Simulation summary

- GeSnS3Se (space group P3m1), -3% biaxial strain in the (0001) plane: PBE+D3(BJ) volume 21 Å³/atom